Within PBE+D3, the (001) surface of GeSiO4 [P21] (21.1 Å film) is found to have a CBM depth below vacuum of 5.07 eV.
The (0001) surface of corundum-type In2O3 [R-3c] (9.8 Å film) was studied in rev-vdW-DF2, where its CBM depth below vacuum equals 5.35 eV. As measured, In2O3 (Ia-3) has an electron affinity of 4.5 eV.
The (110) facet of CsRbFCl [P4mm] (d_slab = 6.3 Å) was studied in DFT (r2SCAN), where its CBM depth below vacuum equals 0.69 eV.
The (11-20) facet of ZnSiAsSb [R3m] (d_slab = 8.2 Å) was studied in DFT-PBE, where its CBM depth below vacuum equals 4.37 eV.